Calculated properties

H interstitial in an amorphous Ga-Zn mixed oxide (Ga:Zn = 5:1 by moles of metal) (realization no. 7 of the 174-atom cell, electron chemical potential at the CBM, atomic reference ½H₂) was studied in DFT (r2SCAN) (remark: a learned potential made the glass; not checked against measurements), where its site-minimum formation energy, charge +1 equals -0.35 eV and its formation energy at the most stable site in charge state -1 (hydride only at charge -1) equals 0.75 eV.